Co3Ni2Cu2 in R3m, #160, substitutional Al on the Co site (next to 9 Co and 3 Ni), 8.33% Al by GGA-PBEsol -> near-Fermi-level density of states (DOS, window half-width ≈ 0.4 eV) 1.039 states/eV per atom, near-E_F spin polarization -53.39 %, cell spin magnetic moment 20.39 μ_B, maximum local spin moment 1.618 μ_B
Pt4SSe5Te2 in P3m1 by HSE03 -> near-Fermi-level density of states (DOS, window half-width ≈ 0.4 eV) 0.243 states/eV per atom
TiVInC in P6_3mc, #186, neutral In vacancy, 32-atom cell by GGA-PBEsol -> near-Fermi-level density of states (DOS, window half-width ≈ 0.4 eV) 0.639 states/eV per atom, near-E_F spin polarization 2.02 %, cell spin magnetic moment 1.061 μ_B, maximum local spin moment 0.117 μ_B
La2Pd3AuP4 in P-4m2, neutral P-on-Pd antisite (4-fold site), 40-atom cell by GGA-PBEsol -> near-Fermi-level density of states (DOS, window half-width ≈ 0.4 eV) 0.370 states/eV per atom
Ta2W3C5 in P-6m2, #187 by HSE -> near-Fermi-level density of states (DOS, window half-width ≈ 0.4 eV) 0.326 states/eV per atom
L21 TiMn2Al by LDA -> near-Fermi-level density of states (DOS, window half-width ≈ 0.4 eV) 0.843 states/eV per atom, near-E_F spin polarization -63.21 %, maximum local spin moment 1.603 μ_B, E_MCA (positive: easy axis, negative: easy plane) 0.000 meV/atom, magnetocrystalline anisotropy energy density (positive for an easy axis) 0.000 MJ/m³, orbital moment of the most magnetic element 0.044 μ_B
UNi4Zn in F-43m, #216 by LDA -> near-Fermi-level density of states (DOS, window half-width ≈ 0.4 eV) 1.315 states/eV per atom
Nb14VSn in P4/mmm, Zr substituting for Nb (site 3 of 5), 1 in 28 by r²SCAN -> near-Fermi-level density of states (DOS, window half-width ≈ 0.4 eV) 1.124 states/eV per atom
L21 TiCu2Al by r²SCAN -> near-Fermi-level density of states (DOS, window half-width ≈ 0.4 eV) 0.422 states/eV per atom
YHfNi2Al4 in Amm2, #38, neutral Al on the Hf site, 32-atom cell by GAM -> near-Fermi-level density of states (DOS, window half-width ≈ 0.4 eV) 0.400 states/eV per atom
δ′-dititanium nitride, substitutional Ta on the Ti site, 1 in 20 by HSE12s -> near-Fermi-level density of states (DOS, window half-width ≈ 0.4 eV) 0.348 states/eV per atom
Fe3Co4 in R-3m by HISS -> near-Fermi-level density of states (DOS, window half-width ≈ 0.4 eV) 0.187 states/eV per atom, near-E_F spin polarization -5.50 %, maximum local spin moment 3.324 μ_B
CoPtPdNi in I-4m2, #119, neutral Ni on the Pt site, 32-atom cell by v2-sregTM -> near-Fermi-level density of states (DOS, window half-width ≈ 0.4 eV) 1.056 states/eV per atom, near-E_F spin polarization -56.62 %, cell spin magnetic moment 26.91 μ_B, maximum local spin moment 1.957 μ_B
Ba3Ga4Si2 in C2/m, #12, neutral native Si interstitial, 27-atom cell by r2SCAN+SOC -> near-Fermi-level density of states (DOS, window half-width ≈ 0.4 eV) 0.384 states/eV per atom
HfCrAl6 in P4/mmm, #123, neutral Cr on the Hf site, 32-atom cell by HSE -> near-Fermi-level density of states (DOS, window half-width ≈ 0.4 eV) 0.284 states/eV per atom, near-E_F spin polarization -13.88 %, cell spin magnetic moment 12.83 μ_B, maximum local spin moment 3.389 μ_B
Y4SnBi2 in I-42d, #122, substitutional Al on the Sn site, 1 in 4 by HSE -> near-Fermi-level density of states (DOS, window half-width ≈ 0.4 eV) 0.768 states/eV per atom